Computed values

| crystal | space group | theory | remark | result |
|---|---|---|---|---|
| ordered Hf<sub>0.5</sub>Zr<sub>0.5</sub>O<sub>2</sub> | P-4m2 | r²SCAN | - | lattice thermal conductivity in its best direction at 300 K by the Boltzmann equation in r2SCAN 3.91 W/(m K) |
| MgSeO3 | Pnma | HSE | - | calculated band gap 5.6 eV |
| Sc<sub>2</sub>AgTl(111) | Fm-3m | r2SCAN+rVV10 | - | surface energy 1.4 J/m² |
| high-temperature clinoenstatite (magnesium metasilicate) | - | a photodiode's simulation (drift-diffusion, with HSE06's gap and AMSET on r2SCAN's bands) | for evenly absorbed light, since the calculation absorbs none | photodiode bandwidth 0.62 GHz; saturation current density 123.3 A/cm² |
| Mg2NiTa2O8 | C2/c | Boltzmann equation in r2SCAN+U | without scattering by spins | ratio of the best direction's lattice thermal conductivity to the worst's at 300 K by the Boltzmann equation in r2SCAN+U 1.45; lattice thermal conductivity in its worst direction at 300 K by the Boltzmann equation in r2SCAN+U 4.82 W/(m K); mean lattice thermal conductivity in r2SCAN+U at 300 K 5.67 W/(m K) |
| Mg5VO6 | C2/m | Boltzmann equation in r2SCAN | - | mean width of the phonons, as a share of their frequency, in r2SCAN at 300 K 0.7 % |
| BaAg<sub>4</sub>Te<sub>3</sub> | P4/mmm | HSE | - | calculated band gap 0.8 eV |
| VNiGe | Pnma | r²SCAN | - | bulk modulus 156 GPa |